Calculated properties

compound & method & remark & static dielectric constant \\
\hline
glassy Hf–Zr–Si–O–N (22.3 at.% Hf, 13.8 at.% Zr, 2.3 at.% Si, 30.8 at.% O and 30.8 at.% N) & r2SCAN & a learned potential made the glass & 24.7 \\
glassy Ti$_{28.5}$Nb$_3$Pb$_2$O$_{66.5}$ & r2SCAN & a learned potential made the glass & 31.3 \\
amorphous Ta38Nb30Zr22Y10 oxide & r2SCAN & a learned potential made the glass & 20.2 \\
glassy SiN:H (40 at.% Si, 35 at.% N and 25 at.% H, ρ = 2.564 g/cm³) & r2SCAN & a learned potential made the glass & 8.58 \\